Simulation summary

| Crystal | Space group | System | Method | Remark | Result |
|---|---|---|---|---|---|
| Si-I | - | Hᵢ–Se_Si complex, charge state 0, C_3v symmetry | PBEsol at r2SCAN's lattice | - | d(H–Si) at the defect (64-atom host supercell, 1 k-point) 1.557 Å |
| h-BN | P63/mmc | Si on B's site next to interstitial H, at the measured lattice, charge 0, C3v symmetry | DFT-PBEsol | - | H–Si bond length at the defect 1.463 Å |
| alpha-Ge | - | Hᵢ–Si_Ge complex, at the experimental lattice parameters, charge state -1, C_3v symmetry | RPBE | the cell may be too small | d(H–Si) at the defect (64-atom host supercell, 1 k-point) 1.571 Å |
| quartz (SiO₂) | P3₂21 | Hᵢ–V_O complex, q = -1, point group C1 | PBEsol at r2SCAN's lattice | - | H–Si bond length at the defect 1.543 Å |
| Si₂N₂O | Cmc2₁ | Hᵢ–O_N complex, q = 0, point group C1 | RPBE at r2SCAN's lattice | - | H–Si bond length at the defect 1.461 Å; interatomic distance d_O–Si from the defect O, averaged over 2 adjacent Si atoms 1.647 Å |
| 4H-SiC | - | Hᵢ–V_C complex, 4H structure, net charge +1, Cs-symmetric geometry | PBEsol at r2SCAN's lattice | may depend on the cell's size and k-points | shortest H–Si bond length at the defect 1.581 Å |